We ran DFT-r2SCAN on CeRu2P2 [I4/mmm, no. 139] and found that its density is 8.31 g/cm³, its cohesive energy is 5.78 eV/atom and its states at Fermi level is 0.608 per eV per atom.

We ran rev-vdW-DF2 on CaSbS2I [C2/m, no. 12] and found that its density is 4.16 g/cm³ and its energy above competing phases is 29 meV/atom.